Compound; Symmetry; Method; Result
CsHgPuS3; Cmcm; r2SCAN+rVV10; saturation magnetization 0.34 T
Y2Ni3Zn; Fmmm; r2SCAN; "saturation magnetization 0.050 T; Fermi-level spin polarization -12 %"
CsF6PuSn; P1; r2SCAN; saturation magnetization 0.32 T
CeO4Pu; R-3m; r2SCAN; saturation magnetization 0.59 T
BaMn2O14Si4Sr2; C2; r2SCAN+U; saturation magnetization 0.32 T
Co3Ni; Pmm2; r2SCAN; "saturation magnetization 1.66 T; Fermi-level spin polarization -68 %"
B2Fe5Nb2V; P4/mbm; r2SCAN; "saturation magnetization 0.035 T; Fermi-level spin polarization 2 %"
CuF8Hg2Sr; P-1; r2SCAN; saturation magnetization 0.068 T
CaLa4Ru2; P21/m; r2SCAN; "saturation magnetization 0.030 T; Fermi-level spin polarization 1 %"
Ba2H6MnO16P4; P21/c; r2SCAN+U; saturation magnetization 0.18 T
C20H40CuN6O6; P-1; r2SCAN+rVV10; saturation magnetization 0.021 T
GeLa2; P-62m; r2SCAN; "saturation magnetization 0.25 T; Fermi-level spin polarization 77 %"